We ran DFT (r2SCAN) on La2Mg5 in Ibam and found that its enthalpy of formation is -0.1 eV atom⁻¹.

We ran DFT (r2SCAN) on Cu6ZnGa3 in P2_1/m and found that its enthalpy of formation is -0.1 eV atom⁻¹.

When C6H8N2O4 in P2_1/c is calculated with r2SCAN+rVV10, the enthalpy of formation is -0.1 eV atom⁻¹.

When Ag2AuTe3 in Immm is calculated with DFT (r2SCAN), the enthalpy of formation is 0.0 eV atom⁻¹.

When CaPdSi2 in Cmcm is calculated with DFT (r2SCAN), the enthalpy of formation is -0.7 eV atom⁻¹.

When Na3LiPu2Te6 in C2/m is calculated with r2SCAN+rVV10, the enthalpy of formation is -1.1 eV atom⁻¹.

We ran r2SCAN+U on Pb2CeCrO6 in P2_1/c and found that its enthalpy of formation is -2.2 eV atom⁻¹.

We ran DFT (r2SCAN) on Na2UW2O10 in P-1 and found that its enthalpy of formation is -2.6 eV atom⁻¹.